DFT results

Formula	Symmetry	System	Functional	Remark	Result
cubic C	Fd-3m, #227	S–S defect pair (S_C–S_C), charge -1, spin 1/2, about Cs symmetry, nucleus: S with 5 C at 1.79 to 1.92 Å and 1 S at 2.35 Å, part of the defect, 2.35 Å from the atom with the most spin	DFT-HSE06	-	quadrupole coupling eQVzz/h of ³³S 16.8 MHz; field-gradient asymmetry η 0.19; net spin on the atom (in its Voronoi cell) 0.018 electrons; net s spin on the atom (in its PAW sphere) 0.017 electrons; net p spin on the atom (in its PAW sphere) 0.007 electrons; net d spin on the atom (in its PAW sphere) -0.003 electrons
Si-I	-	N–S defect pair (N_Si–S_Si), charge 0, spin 1/2, about C3v symmetry, nucleus: S with 3 Si at 2.31 Å, part of the defect, 2.31 Å from the atom with the most spin	DFT-HSE06	the cell is far too small for this state; sensitive to the k-mesh	quadrupole coupling eQVzz/h of ³³S 25.7 MHz; field-gradient asymmetry η 0.00; net spin on the atom (in its Voronoi cell) 0.028 electrons; net s spin on the atom (in its PAW sphere) 0.024 electrons; net p spin on the atom (in its PAW sphere) -0.006 electrons; net d spin on the atom (in its PAW sphere) 0.002 electrons
zinc-blende BN	-	S–vacancy defect pair (S_N–V_B), charge +1, spin 1/2, about Cs symmetry, nucleus: S with 3 B at 1.88 to 1.89 Å, part of the defect, 2.37 Å from the atom with the most spin	r2SCAN on HSE06 geometries	may be spin-contaminated	quadrupole coupling eQVzz/h of ³³S -14.5 MHz; net spin on the atom (in its Voronoi cell) 0.052 electrons
zinc-blende GaAs	-	O–S defect pair (O_As–S_As), charge +1, spin 1/2, about Cs symmetry, nucleus: S with 4 Ga at 2.44 to 2.50 Å, part of the defect, 2.5 Å from the atom with the most spin	PBEsol on HSE06 geometries	this charge is never the stable one	quadrupole coupling eQVzz/h of ³³S 2.29 MHz; net spin on the atom (in its Voronoi cell) 0.057 electrons
wurtzite AlN	P63mc, #186	S–vacancy defect pair (S_N–V_Al), charge -1, spin 1/2, about C1 symmetry, nucleus: S with 3 Al at 2.21 to 2.24 Å, part of the defect, 3.0 Å from the atom with the most spin	PBEsol on HSE06 geometries	-	quadrupole coupling eQVzz/h of ³³S 4.66 MHz; net spin on the atom (in its Voronoi cell) 0.046 electrons